Crystal & Symmetry & Theory & Result & experiment \\
\hline
vanadium trifluoride (VF$_{3}$) & No. 167 & r²SCAN+U & mass density 3.57 g cm⁻³; decomposition energy (negative if stable) -127 meV per atom & density 3392 kg/m³, or 3.392 g/cm³ (292 K) \\
Mg2ZnSeS2 & Cmc21 & r²SCAN+rVV10 & LTC in the direction of easiest heat flow at 300 K from the phonon Boltzmann equation at the r2SCAN level 12.52 W m⁻¹ K⁻¹ & - \\
Cd2ZnTe3 & Cc & strained cells' levels (r²SCAN, without spin-orbit coupling) & electron deformation potential 5.9 eV & - \\
Mn$_{2}$Al & No. 139 & r²SCAN+rVV10 & width of the photon-energy interval showing hyperbolic behaviour 0.00 eV; C*$_{ab}$ 4; L* value 76; CIELAB a* -2; CIELAB b* 4; lowest principal plasma energy 2.83 eV & - \\